Calculated properties

When trinickel silicide (P6<sub>3</sub>/mmc, #194) is calculated with HSE06, the average DOS within approximately ±0.2 eV of the Fermi level is 0.290 states/eV per atom. We ran MACE-MPA-0 (machine-learned potential) on RhIrMo<sub>2</sub> (P4/mmm, #123) and found that its G<sub>VRH</sub> is 172.3 GPa, its modulus of elasticity (Hill average) is 436.1 GPa, its C11 is 478.6 GPa, its C12 is 242.6 GPa, its C13 is 202.5 GPa and its C33 is 543.3 GPa. When Pd<sub>3</sub>Pt<sub>6</sub>ScY<sub>2</sub> (C2/m, #12) is calculated with PET-OMat-S (machine-learned potential), the bulk elastic modulus is 159 GPa. When ZnPtMg<sub>2</sub> (P4/mmm, #123) is calculated with WC, the average DOS within approximately ±0.2 eV of the Fermi level is 0.301 states/eV per atom. We ran DD-r²SCANH on RhCuNa<sub>2</sub>Cl<sub>6</sub> (R3, #146) and found that its theoretical minimum direct energy gap is 3.810 eV. When MgV2Te4 (C2/m) is calculated with SOGGA, the net magnetization is 0.57 μ_B/atom. When Ni<sub>2</sub>AuPtSi<sub>2</sub> (P3m1, #156) is calculated with PBEsol, the product of resistivity and electron mean free path in the ab plane is 10.39 10⁻¹⁶ Ω m², the bulk resistivity × MFP, c direction is 15.22 10⁻¹⁶ Ω m², the VRH Poisson's ratio is 0.418, the longitudinal wave speed c<sub>L</sub> in a polycrystal is 4.219 km s⁻¹, the transverse acoustic velocity v<sub>T</sub> in polycrystalline form is 1.584 km s⁻¹ and the Debye temperature Θ<sub>D</sub> from the average sound velocity is 223.6 K. When AlZn<sub>2</sub>PdLa (Imm2, #44) is calculated with PBEsol, the heat of formation is -0.53 eV per atom. When Cd<sub>3</sub>Se<sub>2</sub>Te (Imm2, #44) is calculated with HSE03, the theoretical energy gap is 1.15 eV. When DyNaS<sub>2</sub> (R-3m, #166) is calculated with r2SCAN, the atomic volume is 22.6 Å³/atom. We ran GW (G₀W₀@PBE) on NaCl-type cesium fluoride (+0.8% uniaxial strain along [001]) and found that its theoretical energy gap is 8.19 eV. Experimentally, unstrained CsF (Fm-3m) has a band gap of 10.0 eV. We ran r2SCAN on MoWN (P2/m, #10) and found that its lattice parameter along the a axis is 4.991 Å, its lattice parameter b is 2.872 Å, its unit-cell edge length c is 5.295 Å, its volumetric mass density is 13.55 g/cm³, its mean nearest-neighbor separation is 2.148 Å and its β (conventional cell) is 108.4 deg. When ordered In<sub>0.5</sub>Al<sub>0.5</sub>S (C2/c, #15) (on the lattice of InAlSe2) is calculated with HISS, the theoretical energy gap is 1.48 eV. When OsAs<sub>4</sub> (C222<sub>1</sub>, #20) is calculated with PET-OMat-S (machine-learned potential), the lowest optical-branch frequency at the BZ center (negative for an imaginary mode) is 87.54 cm⁻¹. We ran GFN1-xTB (tight binding) on beta-copper mercury iodide (+1.5% uniaxial strain along [001]) (remark: without LO-TO splitting) and found that its ω<sub>max</sub>(Γ) is 182 cm⁻¹. We ran HSE06 on NiCo<sub>2</sub>Mo<sub>3</sub> (P-6m2, #187) (on the lattice of Mo3Ru2Ni) (remark: doubtful) and found that its net magnetization is 0.60 μ_B/atom. We ran HSE06 on Al<sub>2</sub>GaN<sub>2</sub>As (I-4m2, #119) and found that its theoretical energy gap is 0.00 eV. We ran HSE06 on Fe3PbSn2 (P6/mmm) (remark: not the ground state; doubtful) and found that its atomic volume is 19.9 Å³/atom. When ordered In<sub>0.25</sub>Al<sub>0.75</sub>Se (P6<sub>3</sub>mc, #186) (at 1.5 GPa) is calculated with HSE06+D3(BJ), the theoretical minimum direct energy gap is 2.541 eV. We ran HISS on Co<sub>2</sub>LuGe<sub>2</sub> (I4/mmm, #139) (+3% uniaxial strain along [001]) and found that its average DOS within approximately ±0.2 eV of the Fermi level is 0.201 states/eV per atom, its E(ε) − E(0) is 8.909 meV per atom and its uniaxial stress σ (positive in tension) is 6.167 GPa. We ran r2SCAN on Al<sub>2</sub>BAs<sub>3</sub> (P3m1, #156) (+1% uniaxial strain along [0001]) and found that its E(ε) − E(0) is 1.150 meV per atom and its uniaxial stress σ (positive in tension) is 1.844 GPa. We ran DD-r²SCANH on AlLuLa<sub>2</sub>O<sub>6</sub> (R-3, #148) and found that its theoretical minimum direct energy gap is 7.121 eV. When B<sub>5</sub>N<sub>3</sub>As<sub>2</sub> (Imm2, #44) is calculated with mBEEF (remark: doubtful), the RI at 589 nm is 2.771. We ran PBEsol on Ge2STe (Cm) (+0.5% biaxial strain in the (001) plane) and found that its E(ε) − E(0) is 0.254 meV per atom and its mean biaxial stress (tension positive) is 0.361 GPa.